First-principles data

Calculations on Ag$_2$Ga$_6$In (No. 12) with r²SCAN yield a g(E$_F$) of 0.33 per eV per atom. Calculations on Ag$_2$CaPd (No. 63) with r²SCAN yield a g(E$_F$) of 0.34 per eV per atom. With r²SCAN, we obtain for Ag$_2$Al$_5$Y (No. 71) a g(E$_F$) of 0.27 per eV per atom. Calculations on Au$_4$Ge$_2$Y (No. 65) with r²SCAN yield a g(E$_F$) of 0.28 per eV per atom. Calculations on Ge$_6$Rh$_7$Ti$_4$ (No. 229) with r²SCAN yield a g(E$_F$) of 0.33 per eV per atom. With r²SCAN, we obtain for Al$_2$CuLaZn (No. 44) a g(E$_F$) of 0.44 per eV per atom. With r²SCAN, we obtain for RaHgF5 (Immm) a g(E$_F$) of 0.24 per eV per atom. With r²SCAN, we obtain for CuGa$_4$Pt$_3$Sr$_2$ (No. 115) a g(E$_F$) of 0.44 per eV per atom. Calculations on LaPt$_2$SrZn$_2$ (No. 164) with r²SCAN yield a g(E$_F$) of 0.72 per eV per atom. With r2SCAN+U, we obtain for Ca$_2$FeO$_4$ (No. 64) a g(E$_F$) of 0.066 per eV per atom. With r2SCAN+rVV10, we obtain for Ra$_6$S$_5$ (No. 12) a g(E$_F$) of 0.34 per eV per atom. Calculations on ordered W$_{0.5}$Mo$_{0.5}$ (No. 129) with r²SCAN yield a g(E$_F$) of 0.47 per eV per atom. With r²SCAN, we obtain for Ag$_2$Mg (No. 63) a g(E$_F$) of 0.29 per eV per atom. Calculations on C$_2$SSc$_4$ (No. 63) with r²SCAN yield a g(E$_F$) of 0.36 per eV per atom. With r²SCAN, we obtain for La3Ru2Ga9 (Immm) a g(E$_F$) of 0.25 per eV per atom. Calculations on C$_2$FePu (No. 129) with r²SCAN yield a g(E$_F$) of 0.46 per eV per atom. With r²SCAN, we obtain for La4AgGeO (Cmcm) a g(E$_F$) of 0.63 per eV per atom. With r2SCAN+rVV10, we obtain for La$_5$Te$_4$Zn (No. 87) a g(E$_F$) of 0.49 per eV per atom. With r2SCAN+U, we obtain for Bi$_2$Co$_2$O$_7$ (No. 227) a g(E$_F$) of 0.14 per eV per atom. With r2SCAN+rVV10, we obtain for AgBaS$_4$Te$_2$ (No. 121) a g(E$_F$) of 0.27 per eV per atom. With r²SCAN, we obtain for Ca$_2$PtRh$_3$Sb$_4$ (No. 115) a g(E$_F$) of 0.51 per eV per atom. With r²SCAN, we obtain for Ni2TaSn (P63/mmc) a g(E$_F$) of 0.60 per eV per atom. With r²SCAN, we obtain for VPd12Ga3 (P4/mmm) a g(E$_F$) of 0.74 per eV per atom. With r²SCAN, we obtain for Ba2CaPd9 (R-3m) a g(E$_F$) of 0.82 per eV per atom.